{"compound": "YAl3N4", "space_group": "Cm, #8", "system": "point defect Pt_Al, chemically ordered alloy, 2a site, 4 N neighbors, mean bond length 1.95 Å", "method": "DD-RSH-CAM", "minimum Pt–N interatomic distance in charge state +3 [angstrom]": 1.80, "off-centre displacement of the Pt atom at charge +3 [angstrom]": 0.60, "minimum Pt–N interatomic distance in charge state +2 [angstrom]": 1.91, "off-centre displacement of the Pt atom at charge +2 [angstrom]": 0.77, "minimum Pt–N interatomic distance in charge state 0 [angstrom]": 1.98, "off-centre displacement of the Pt atom at charge 0 [angstrom]": 0.27}